otherwise H-covered Si(001)-2×1, gain peak (mostly the antisymmetric deformation of CH3 bonded to Ge) in the infrared difference spectrum (after less before, reacting groups only, field normal to the surface, 20 cm-1 line width) of the step SiH3CH3(g) → SiH3* + CH3* (at the two atoms of one dimer (bare Ge and bare Ge)), 2.4 nm² cell | r²SCAN+rVV10 (remark: the product may have lower forms) | wave number (harmonic): 1440 cm^-1